orthorhombic MgOsO4 in Cmmm by DFT (PBEsol) => modulus of rigidity (Hill average) 77.77 GPa, Young's modulus (Voigt–Reuss–Hill average) 200.9 GPa, polycrystalline Poisson's ratio ν (Hill average) 0.292, polycrystalline longitudinal elastic wave velocity vl 6.099 km s⁻¹, polycrystalline shear wave velocity 3.307 km s⁻¹, θD^el 496.4 K
tetragonal Cd2HgSeTe2 in I-4m2 by DFT (PBEsol) => modulus of rigidity (Hill average) 14.21 GPa, Young's modulus (Voigt–Reuss–Hill average) 38.56 GPa, polycrystalline Poisson's ratio ν (Hill average) 0.356, polycrystalline longitudinal elastic wave velocity vl 3.127 km s⁻¹, polycrystalline shear wave velocity 1.477 km s⁻¹, θD^el 155.4 K
rhombohedral Ba3SrPt3 in R-3 by PET-OMat-S (machine-learned potential) => modulus of rigidity (Hill average) 12.23 GPa, Young's modulus (Voigt–Reuss–Hill average) 32.07 GPa, elastic stiffness constant C11 41.19 GPa, elastic stiffness constant C12 14.86 GPa, elastic stiffness constant C13 24.16 GPa, elastic stiffness constant C33 53.21 GPa
Y3ScAl2N6 in C2/m by DFT (PBEsol) => modulus of rigidity (Hill average) 106.1 GPa, Young's modulus (Voigt–Reuss–Hill average) 262.6 GPa, mixing energy relative to Sc2AlN3 and Y2AlN3 in the C2/m structure 40.31 meV per atom, polycrystalline Poisson's ratio ν (Hill average) 0.238, polycrystalline longitudinal elastic wave velocity vl 7.753 km s⁻¹, polycrystalline shear wave velocity 4.547 km s⁻¹
Zr2Ni2GaSb in I-42d by MACE-MPA-0 (machine-learned potential) => modulus of rigidity (Hill average) 70.20 GPa, Young's modulus (Voigt–Reuss–Hill average) 180.2 GPa, elastic stiffness constant C11 236.3 GPa, elastic stiffness constant C12 91.25 GPa, elastic stiffness constant C13 87.96 GPa, elastic stiffness constant C33 238.9 GPa
CaMnAsH in P4/nmm by SevenNet-l3i5 (machine-learned potential) => modulus of rigidity (Hill average) 18.08 GPa, Young's modulus (Voigt–Reuss–Hill average) 46.43 GPa, elastic stiffness constant C11 72.74 GPa, elastic stiffness constant C12 13.80 GPa, elastic stiffness constant C13 26.30 GPa, elastic stiffness constant C33 46.46 GPa
RuCoNi in Pmm2 by MACE-MPA-0 (machine-learned potential) => modulus of rigidity (Hill average) 117.0 GPa, Young's modulus (Voigt–Reuss–Hill average) 299.5 GPa, polycrystalline Poisson's ratio ν (Hill average) 0.280, polycrystalline longitudinal elastic wave velocity vl 6.200 km s⁻¹, polycrystalline shear wave velocity 3.425 km s⁻¹, θD^el 494.4 K
AgAlTe2 in I-42d by hybrid DFT (HSE06) => modulus of rigidity (Hill average) 17.98 GPa, Young's modulus (Voigt–Reuss–Hill average) 47.65 GPa, elastic stiffness constant C11 61.60 GPa, elastic stiffness constant C12 36.42 GPa, elastic stiffness constant C13 38.25 GPa, elastic stiffness constant C33 58.87 GPa
HfFeNi4 in R3m by PET-OMat-S (machine-learned potential) => modulus of rigidity (Hill average) 77.39 GPa, Young's modulus (Voigt–Reuss–Hill average) 202.7 GPa, ω_max(Γ) of the simulation cell 392.5 cm^-1, mixing energy relative to HfFe5 and HfNi5 in the F-43m structure 28.55 meV per atom, polycrystalline Poisson's ratio ν (Hill average) 0.309, polycrystalline longitudinal elastic wave velocity vl 5.216 km s⁻¹
zinc-blende CdS in F-43m by PBEsol0 => modulus of rigidity (Hill average) 18.89 GPa, Young's modulus (Voigt–Reuss–Hill average) 51.78 GPa, elastic stiffness constant C11 80.40 GPa, elastic stiffness constant C12 59.67 GPa, elastic stiffness constant C44 28.23 GPa, polycrystalline Poisson's ratio ν (Hill average) 0.370 [lab value: CdS (P63mc): shear modulus 15 GPa, Young's modulus 45 GPa; CdS (hexagonal, P63mc): Poisson's ratio 0.38 (polycrystal, 293 K)]
rhombohedral AuCoS2 in R-3m by PET-OMat-S (machine-learned potential) => modulus of rigidity (Hill average) 40.44 GPa, Young's modulus (Voigt–Reuss–Hill average) 107.6 GPa, elastic stiffness constant C11 134.4 GPa, elastic stiffness constant C12 65.30 GPa, elastic stiffness constant C13 75.01 GPa, elastic stiffness constant C33 326.6 GPa
monoclinic MgCd3SeSTe2 in Cm by PET-OMat-S (machine-learned potential) => modulus of rigidity (Hill average) 14.86 GPa, Young's modulus (Voigt–Reuss–Hill average) 39.72 GPa, ω_max(Γ) of the simulation cell 277.7 cm^-1, mixing energy relative to MgCd3S2Te2 and MgCd3Se2Te2 in the Cm structure 0.028 meV per atom, polycrystalline Poisson's ratio ν (Hill average) 0.337, polycrystalline longitudinal elastic wave velocity vl 3.524 km s⁻¹
orthorhombic MgSc5Cu3Ni3 in Imm2 by PET-OMat-S (machine-learned potential) => modulus of rigidity (Hill average) 39.12 GPa, Young's modulus (Voigt–Reuss–Hill average) 103.0 GPa, ω_max(Γ) of the simulation cell 264.7 cm^-1, mixing energy relative to MgSc5Cu6 and MgSc5Ni6 in the Immm structure -5.874 meV per atom, polycrystalline Poisson's ratio ν (Hill average) 0.317, polycrystalline longitudinal elastic wave velocity vl 5.270 km s⁻¹
orthorhombic Mg5ZnGeO8 in Immm by DFT (PBEsol) => modulus of rigidity (Hill average) 97.16 GPa, Young's modulus (Voigt–Reuss–Hill average) 239.2 GPa, ω_max(Γ) of the simulation cell 597.9 cm^-1, mixing energy relative to Mg6GeO8 and Zn6GeO8 in the Fm-3m structure -2.050 meV per atom, polycrystalline Poisson's ratio ν (Hill average) 0.231, polycrystalline longitudinal elastic wave velocity vl 8.025 km s⁻¹
rhombohedral SrThCl6 in R-3 by DFT (PBEsol) => modulus of rigidity (Hill average) 5.76 GPa, Young's modulus (Voigt–Reuss–Hill average) 14.36 GPa, elastic stiffness constant C11 15.19 GPa, elastic stiffness constant C12 3.32 GPa, elastic stiffness constant C13 7.93 GPa
MgAg2SnSe4 in I-42m by MACE-MPA-0 (machine-learned potential) => modulus of rigidity (Hill average) 11.10 GPa, Young's modulus (Voigt–Reuss–Hill average) 30.50 GPa, elastic stiffness constant C11 47.26 GPa, elastic stiffness constant C12 36.69 GPa, elastic stiffness constant C13 35.55 GPa, elastic stiffness constant C33 51.10 GPa
V4Cr3Mo2 in Cm by SevenNet-l3i5 (machine-learned potential) => modulus of rigidity (Hill average) 46.59 GPa, Young's modulus (Voigt–Reuss–Hill average) 130.4 GPa, ω_max(Γ) of the simulation cell 266.4 cm^-1, mixing energy relative to V4Mo5 and V4Cr5 in the C2/m structure 23.34 meV per atom, polycrystalline Poisson's ratio ν (Hill average) 0.400, polycrystalline longitudinal elastic wave velocity vl 6.021 km s⁻¹
orthorhombic Sr4Ag in Fdd2 by PET-OMat-S (machine-learned potential) => modulus of rigidity (Hill average) 6.22 GPa, Young's modulus (Voigt–Reuss–Hill average) 16.26 GPa, polycrystalline Poisson's ratio ν (Hill average) 0.307, polycrystalline longitudinal elastic wave velocity vl 2.687 km s⁻¹, polycrystalline shear wave velocity 1.417 km s⁻¹, θD^el 128.8 K
Ba2SrIn2As4 in C2/m by PET-OMAD-S (machine-learned potential) => modulus of rigidity (Hill average) 20.01 GPa, Young's modulus (Voigt–Reuss–Hill average) 51.01 GPa, polycrystalline Poisson's ratio ν (Hill average) 0.275, polycrystalline longitudinal elastic wave velocity vl 3.384 km s⁻¹, polycrystalline shear wave velocity 1.886 km s⁻¹, θD^el 202.9 K
MnCo3Fe6Ni6 in I4mm by MACE-MPA-0 (machine-learned potential) => modulus of rigidity (Hill average) 70.78 GPa, Young's modulus (Voigt–Reuss–Hill average) 184.2 GPa, ω_max(Γ) of the simulation cell 251.7 cm^-1, mixing energy relative to Mn2Fe3Ni3 and Co2Fe3Ni3 in the P4mm structure 13.67 meV per atom, polycrystalline Poisson's ratio ν (Hill average) 0.301, polycrystalline longitudinal elastic wave velocity vl 5.459 km s⁻¹
monoclinic Pd7CuAu in Cm by EAM (force field) => modulus of rigidity (Hill average) 45.93 GPa, Young's modulus (Voigt–Reuss–Hill average) 127.1 GPa, ω_max(Γ) of the simulation cell 194.9 cm^-1, mixing energy relative to Pd7Cu2 and Pd7Au2 in the C2/m structure -7.814 meV per atom, polycrystalline Poisson's ratio ν (Hill average) 0.384, polycrystalline longitudinal elastic wave velocity vl 4.389 km s⁻¹
K4Li2AsSb in Amm2 by PET-OMat-S (machine-learned potential) => modulus of rigidity (Hill average) 9.17 GPa, Young's modulus (Voigt–Reuss–Hill average) 22.88 GPa, ω_max(Γ) of the simulation cell 457.2 cm^-1, polycrystalline Poisson's ratio ν (Hill average) 0.248, polycrystalline longitudinal elastic wave velocity vl 3.477 km s⁻¹, polycrystalline shear wave velocity 2.013 km s⁻¹
tetragonal CaMg2CdSe4 in I4/mmm by DFT-LDA => modulus of rigidity (Hill average) 37.48 GPa, Young's modulus (Voigt–Reuss–Hill average) 94.75 GPa, elastic stiffness constant C11 135.9 GPa, elastic stiffness constant C12 29.27 GPa, elastic stiffness constant C13 33.63 GPa, elastic stiffness constant C33 137.3 GPa
tetragonal BaAu2ZnIn in I-4m2 by PET-OMat-S (machine-learned potential) => modulus of rigidity (Hill average) 14.59 GPa, Young's modulus (Voigt–Reuss–Hill average) 40.04 GPa, elastic stiffness constant C11 65.65 GPa, elastic stiffness constant C12 43.93 GPa, elastic stiffness constant C13 43.05 GPa, elastic stiffness constant C33 80.52 GPa
orthorhombic PtAuAg2 in Pmm2 by EAM (force field) => modulus of rigidity (Hill average) 36.48 GPa, Young's modulus (Voigt–Reuss–Hill average) 100.2 GPa, polycrystalline Poisson's ratio ν (Hill average) 0.373, polycrystalline longitudinal elastic wave velocity vl 3.404 km s⁻¹, polycrystalline shear wave velocity 1.530 km s⁻¹, θD^el 203.1 K
monoclinic Bi2Te2S in C2/m by PET-OMAD-S+D3(BJ) (machine-learned potential) => modulus of rigidity (Hill average) 23.57 GPa, Young's modulus (Voigt–Reuss–Hill average) 60.32 GPa, polycrystalline Poisson's ratio ν (Hill average) 0.280
Cu7PtAu in Imm2 by PET-OMAD-S (machine-learned potential) => modulus of rigidity (Hill average) 49.87 GPa, Young's modulus (Voigt–Reuss–Hill average) 136.0 GPa, ω_max(Γ) of the simulation cell 239.8 cm^-1, mixing energy relative to Pt8Au and Cu8Au in the Immm structure -63.89 meV per atom, polycrystalline Poisson's ratio ν (Hill average) 0.363, polycrystalline longitudinal elastic wave velocity vl 4.332 km s⁻¹
cubic TaNb3Co8Al4 in Pm-3m by MACE-MPA-0 (machine-learned potential) => modulus of rigidity (Hill average) 66.23 GPa, Young's modulus (Voigt–Reuss–Hill average) 180.3 GPa, ω_max(Γ) of the simulation cell 338.3 cm^-1, mixing energy relative to NbCo2Al and TaCo2Al in the Fm-3m structure -1.202 meV per atom, polycrystalline Poisson's ratio ν (Hill average) 0.361, polycrystalline longitudinal elastic wave velocity vl 6.057 km s⁻¹
NaLiMnBr2Cl2 in Pm by DFT (PBEsol) => modulus of rigidity (Hill average) 11.93 GPa, Young's modulus (Voigt–Reuss–Hill average) 29.89 GPa, ω_max(Γ) of the simulation cell 301.4 cm^-1, largest local spin magnetic moment μ_spin 4.448 μB, mixing energy relative to Li2MnBr2Cl2 and Na2MnBr2Cl2 in the Pmm2 structure -1.507 meV per atom, polycrystalline Poisson's ratio ν (Hill average) 0.253
Pt2AgGa2 in P4/mbm by PET-MAD-S 1.6 (machine-learned potential) => modulus of rigidity (Hill average) 39.50 GPa, Young's modulus (Voigt–Reuss–Hill average) 108.3 GPa, elastic stiffness constant C11 185.3 GPa, elastic stiffness constant C12 123.0 GPa, elastic stiffness constant C13 99.09 GPa, elastic stiffness constant C33 254.0 GPa
tetragonal AgCu2Zn3 in P4/mmm by SevenNet-l3i5 (machine-learned potential) (remark: doubtful: it relaxed to a cell whose proportions differ from the given one's by over 8%) => modulus of rigidity (Hill average) 18.13 GPa, Young's modulus (Voigt–Reuss–Hill average) 51.56 GPa, elastic stiffness constant C11 142.3 GPa, elastic stiffness constant C12 97.27 GPa, elastic stiffness constant C13 101.2 GPa, elastic stiffness constant C33 114.3 GPa
Cs2Na2Mg3CdSb4 in Cm by SevenNet-0 (machine-learned potential) => modulus of rigidity (Hill average) 8.89 GPa, Young's modulus (Voigt–Reuss–Hill average) 22.62 GPa, ω_max(Γ) of the simulation cell 239.9 cm^-1, mixing energy relative to CsNaCd2Sb2 and CsNaMg2Sb2 in the P-3m1 structure 0.436 meV per atom, polycrystalline Poisson's ratio ν (Hill average) 0.273, polycrystalline longitudinal elastic wave velocity vl 2.676 km s⁻¹